PbO<sub>2</sub> (100) in Pnma, No. 62, 4.1-Å-thick slab
functional: WC
EA: 6.94 eV

SnS in Cmc2<sub>1</sub>, No. 36, isolated sheet, 5-layer stack
functional: LDA
EA: 3.81 eV
measured: SnS (Pnma): electron affinity = 3.65 eV (single crystal, 300 K, XPS and IPES)

Ca<sub>4</sub>PbTe<sub>5</sub> (100) in I4/mmm, No. 139, 9.0-Å-thick slab
functional: r2SCAN
EA: 3.15 eV

LaY<sub>2</sub>ScO<sub>6</sub> (010) in Cm, No. 8, 3.7-Å-thick slab
functional: vdW-DF-C09
EA: 1.25 eV

perovskite LuGaO<sub>3</sub> (001) in Pnma, No. 62, 10.3-Å-thick slab
functional: TM
EA: 3.64 eV

Zr2Pd2AlSb in I-42d, (110) surface, 11.0 Å film
functional: mTASK
EA: 3.26 eV

ordered In<sub>0.5</sub>Ga<sub>0.25</sub>Al<sub>0.25</sub>Te (100) in C2, No. 5, 17.6-Å-thick slab
functional: vdW-DF2
EA: 4.39 eV

Ba<sub>2</sub>CaUO<sub>6</sub> (010) in P2<sub>1</sub>/c, No. 14, 9.1-Å-thick slab
functional: r2SCAN
EA: 3.29 eV

ordered Sn<sub>0.2</sub>Ge<sub>0.4</sub>Si<sub>0.4</sub> (110) in C2/m, No. 12, slab thickness 8.0 Å, H-passivated
functional: r2SCAN
EA: 3.20 eV

CsMgInAs<sub>2</sub> (010) in C2/m, No. 12, 8.8-Å-thick slab
functional: MS0
EA: 2.83 eV

Sr<sub>2</sub>BeP<sub>2</sub> (100) in Cmc2<sub>1</sub>, No. 36, 3.9-Å-thick slab
functional: r2SCAN
EA: 2.46 eV

GeBi<sub>2</sub>Se<sub>4</sub> in R-3m, No. 166, isolated sheet, 1 layer thick
functional: LDA
EA: 5.12 eV